Computed values

According to DLPNO-CCSD(T)/CBS//B3LYP-D4 plus ωB97M-V/SMD solvation, the solution-phase reaction HF + Te(GeH3)(GeH2OH) → TeH(GeH3) + GeH2F(OH) (solvent: water) (1 M undissociated species in pure water, implicit solvent only) (remark: checked against only a few measurements; the continuum hydrates HF too weakly) has a ΔG of reaction (25 °C) of -4.3 kJ mol⁻¹. At the LC-ωPBE-D3(BJ)/SMD//B3LYP-D4 level, the conversion of SiF3(OSi(OSiH3)3) and H2O into SiF3(OH) and Si(OH)(OSiH3)3 in water (1 M undissociated species in pure water, implicit solvent only) (remark: checked against only a few measurements) shows a ΔG of reaction (25 °C) of -1.3 kJ mol⁻¹. At the ωB97M-V/SMD//B3LYP-D4 level, the conversion of In(OH)2(NHInF(OH)(H2O))(H2O) into In(OH)2(NH2)(H2O) and InF2(OH)(H2O) by reaction with HF in water (1 M undissociated species in pure water, implicit solvent only) (remark: checked against only a few measurements; the continuum hydrates HF too weakly) shows a ΔG of reaction (25 °C) of -30.0 kJ mol⁻¹ and a ΔE_rxn (electronic) of -13.5 kJ mol⁻¹. At the DLPNO-CCSD(T)/CBS//B3LYP-D4 plus ωB97M-V/SMD solvation level, the solution-phase reaction HF + Si(GeH3)3(OSiH3) → SiF(GeH3)2(OSiH3) + GeH4 (solvent: water) (1 M undissociated species in pure water, implicit solvent only) (remark: checked against only a few measurements; the continuum hydrates HF too weakly) shows a ΔG of reaction (25 °C) of -112.6 kJ mol⁻¹. According to LC-ωPBE-D3(BJ)/SMD//B3LYP-D4, the solution-phase reaction HCl + Si(OH)3(OSiF3) → SiF3Cl + Si(OH)4 (solvent: water) (1 M undissociated species in pure water, implicit solvent only) (remark: checked against only a few measurements) has a ΔG of reaction (25 °C) of 31.6 kJ mol⁻¹. According to PBE0-D3(BJ)/SMD//B3LYP-D4, the solution-phase reaction HF + GeH4 → GeH3F + H2 (solvent: water) (1 M undissociated species in pure water, implicit solvent only) (remark: checked against only a few measurements; the continuum hydrates HF too weakly) has a ΔG of reaction (25 °C) of -22.2 kJ mol⁻¹. According to DLPNO-CCSD(T)/CBS//B3LYP-D4 plus ωB97M-V/SMD solvation, the aqueous reaction CH3C(O)OOH + Si(OH)(GeH3)2(SiH3) → CH3COOH + Si(OH)(GeH3)2(OSiH3) (undissociated molecules at 1 mol/L in pure water, no explicit solvent) (remark: checked against only a few measurements) has a ΔG of reaction (25 °C) of -527.4 kJ mol⁻¹. According to DLPNO-CCSD(T)/CBS//B3LYP-D4 plus ωB97M-V/SMD solvation, the reaction in water with H2O and Nb(O)(OH)2(NHNb(O)(OH)2) as reactants and Nb(O)(OH)2(NH2) and Nb(O)(OH)3 as products (1 M undissociated species in pure water, implicit solvent only) (remark: checked against only a few measurements) has a ΔG of reaction (25 °C) of -69.5 kJ mol⁻¹. At the LC-ωPBE-D3(BJ)/SMD//B3LYP-D4 level, the solution-phase reaction HF + Si(SiH3)(OSiH3)3 → SiF(SiH3)(OSiH3)2 + SiH3(OH) (solvent: water) (1 M undissociated species in pure water, implicit solvent only) (remark: checked against only a few measurements; the continuum hydrates HF too weakly) shows a ΔG of reaction (25 °C) of -22.3 kJ mol⁻¹. According to DLPNO-CCSD(T)/CBS//B3LYP-D4 plus ωB97M-V/SMD solvation, the aqueous reaction CH3COOH + In(OH)2(OIn(OH)2(H2O))(H2O) → In(OH)2(OC(O)(CH3))(H2O) + In(OH)3(H2O) (1 M undissociated species in pure water, implicit solvent only) (remark: checked against only a few measurements) has a ΔG of reaction (25 °C) of 9.0 kJ mol⁻¹. According to ωB97M-V/SMD//B3LYP-D4, the solution-phase reaction HF + SiF2(SiH3)2 → SiF3(SiH3) + SiH4 (solvent: water) (1 M undissociated species in pure water, implicit solvent only) (remark: checked against only a few measurements; the continuum hydrates HF too weakly) has a ΔG of reaction (25 °C) of -158.3 kJ mol⁻¹ and a ΔE_rxn (electronic) of -152.3 kJ mol⁻¹. According to r2SCAN-D4/SMD//B3LYP-D4, the solution-phase reaction H2O2 + Ge(SiH3)3(OSiH3) → H2O + Ge(SiH3)2(OSiH3)2 (solvent: water) (1 M undissociated species in pure water, implicit solvent only) (remark: checked against only a few measurements) has a ΔG of reaction (25 °C) of -428.9 kJ mol⁻¹. At the PBE0-D3(BJ)/SMD//B3LYP-D4 level, the reaction in water with NH3 and Sn(OH)2(CH3)(OSn(OH)2(CH3)) as reactants and Sn(OH)2(CH3)(NH2) and Sn(OH)3(CH3) as products (1 M undissociated species in pure water, implicit solvent only) (remark: checked against only a few measurements) shows a ΔG of reaction (25 °C) of 17.8 kJ mol⁻¹. According to ωB97M-V/SMD//B3LYP-D4, the aqueous reaction HF + H11N7Si4 (SMILES N[Si]12N[SiH]3N[SiH](N[SiH](N3)N1)N2) → H12FN7Si4 (SMILES N[SiH]1N[SiH]2N[SiH](N1)N[Si](N)(F)N2) (1 M undissociated species in pure water, implicit solvent only) (remark: checked against only a few measurements; the continuum hydrates HF too weakly) has a ΔG of reaction (25 °C) of -132.0 kJ mol⁻¹ and a ΔE_rxn (electronic) of -160.2 kJ mol⁻¹. According to PBE0-D3(BJ)/SMD//B3LYP-D4, the aqueous reaction Si(OH)(NH2)2(N(SiH3)2) + H3PO4 → Si(OH)(NH2)2(OP(O)(OH)2) + SiH3(NHSiH3) (1 M undissociated species in pure water, implicit solvent only) (remark: checked against only a few measurements) has a ΔG of reaction (25 °C) of -64.5 kJ mol⁻¹. According to ωB97M-V/C-PCM//B3LYP-D4, the solution-phase reaction Si(NH2)3(NHSiH3) + H2O → NH3 + Si(OH)(NH2)2(NHSiH3) (solvent: water) (1 M undissociated species in pure water, implicit solvent only) (remark: checked against only a few measurements) has a ΔG of reaction (25 °C) of -55.9 kJ mol⁻¹. At the ωB97M-V/SMD//B3LYP-D4 level, the aqueous reaction H2O + Si(OH)3(OSiH3) → SiH3(OH) + Si(OH)4 (undissociated molecules at 1 mol/L in pure water, no explicit solvent) (remark: checked against only a few measurements) shows a ΔG of reaction (25 °C) of 4.7 kJ mol⁻¹ and a ΔE_rxn (electronic) of 17.2 kJ mol⁻¹. According to PBE0-D3(BJ)/SMD//B3LYP-D4, the solution-phase reaction H2O2 + Ge(SiH3)4 → H2O + Ge(SiH3)3(OSiH3) (solvent: water) (1 M undissociated species in pure water, implicit solvent only) (remark: checked against only a few measurements) has a ΔG of reaction (25 °C) of -378.0 kJ mol⁻¹. According to ωB97M-V/C-PCM//B3LYP-D4, the solution-phase reaction HF + SiH2(OH)(SiH2SiH3) → SiH2F(OH) + Si2H6 (solvent: water) (1 M undissociated species in pure water, implicit solvent only) (remark: checked against only a few measurements) has a ΔG of reaction (25 °C) of -150.9 kJ mol⁻¹. According to DLPNO-CCSD(T)/CBS//B3LYP-D4 plus ωB97M-V/SMD solvation, the aqueous reaction CH3C(O)OOH + H13FSi9 (SMILES F[Si]12[SiH2][SiH]3[SiH2][SiH]([SiH2][SiH]1[SiH2]3)[SiH2]2) → CH3COOH + H13FOSi9 (SMILES F[Si]12O[SiH]3[SiH2][SiH]([SiH2][SiH]([SiH2]3)[SiH2]1)[SiH2]2) (undissociated molecules at 1 mol/L in pure water, no explicit solvent) (remark: checked against only a few measurements) has a ΔG of reaction (25 °C) of -513.3 kJ mol⁻¹. According to PBE0-D3(BJ)/SMD//B3LYP-D4, the solution-phase reaction H2O + SiCl(OH)(OSiH3)2 → HCl + Si(OH)2(OSiH3)2 (solvent: water) (1 M undissociated species in pure water, implicit solvent only) (remark: checked against only a few measurements) has a ΔG of reaction (25 °C) of -7.9 kJ mol⁻¹. According to PBE0-D3(BJ)/SMD//B3LYP-D4, the solution-phase reaction SiHF2(GeH3) + H2O → SiHF2(OH) + GeH4 (solvent: water) (1 M undissociated species in pure water, implicit solvent only) (remark: checked against only a few measurements) has a ΔG of reaction (25 °C) of -102.4 kJ mol⁻¹. At the ωB97M-V/SMD//B3LYP-D4 level, the aqueous-phase process SiF(NHSiH3)3 + H2SO4 → SiH3(NH2) + SiF(NHSiH3)2(OS(O)2(OH)) (1 M undissociated species in pure water, implicit solvent only) (remark: checked against only a few measurements) shows a ΔG of reaction (25 °C) of -32.9 kJ mol⁻¹ and a ΔE_rxn (electronic) of -39.6 kJ mol⁻¹. According to PBE0-D3(BJ)/SMD//B3LYP-D4, the solution-phase reaction HF + SiF2(OH)(SiH3) → SiF3(OH) + SiH4 (solvent: water) (1 M undissociated species in pure water, implicit solvent only) (remark: checked against only a few measurements; the continuum hydrates HF too weakly) has a ΔG of reaction (25 °C) of -125.5 kJ mol⁻¹.